DFT results

1. MoPt2-type WPt₂, Zr on the W site (Zr_{W}), substitution level 1/9: DFT (PBEsol) density of states within about 0.4 eV of the Fermi energy 0.493 states/eV per atom
2. LuMoO₄ [C2/c, monoclinic], La on the Lu site (La_{Lu}), substitution level 1/4: DFT (r2SCAN) density of states within about 0.4 eV of the Fermi energy 0.182 states/eV per atom, near-E_F spin polarization 98.10 %, cell spin magnetic moment 4 μ_B, largest single-site spin moment (m_max) 0.467 μ_B
3. Ni2AgCuAl6 [P3m1], neutral Al-on-Ni antisite (site 1 of 2), 40-atom cell: DFT (LDA) density of states within about 0.4 eV of the Fermi energy 0.257 states/eV per atom
4. TaN [P6̄2m, hexagonal], Cu on the Ta site (Cu_{Ta}) (3-fold site), substitution level 1/18: DFT (PBEsol) density of states within about 0.4 eV of the Fermi energy 0.200 states/eV per atom
5. Y₂PtGa₈ [P4/mmm, tetragonal], neutral missing Pt atom (v_{Pt}), supercell size: 44 atoms: hybrid DFT (HSE06) density of states within about 0.4 eV of the Fermi energy 0.311 states/eV per atom
6. Hf₅Sn₃ [P6₃/mcm, hexagonal], Sc on the Hf site (Sc_{Hf}) (8-fold site), substitution level 1/20: DFT (PBEsol) density of states within about 0.4 eV of the Fermi energy 0.617 states/eV per atom
7. Sc₅Co₂Ag [Fmmm, orthorhombic]: vdW-DF3-opt1 density of states within about 0.4 eV of the Fermi energy 1.002 states/eV per atom
8. Mn₂CoGa [F4̄3m, cubic], Ti on the Co site (Ti_{Co}), Ti doping level: 25%: PBEsol+SOC (remark: doubtful) density of states within about 0.4 eV of the Fermi energy 1.034 states/eV per atom, cell spin magnetic moment 25.85 μ_B, largest single-site spin moment (m_max) 3.113 μ_B, maximum on-site orbital magnetic moment (absolute value) 0.062 μ_B